Calculated properties

Compound & Symmetry & Method & Surface formation energy [J/m2] \\
\hline
Pb3Bi2Te6(10-1) surface & C2/m, monoclinic & DFT-r2SCAN & 0.16 \\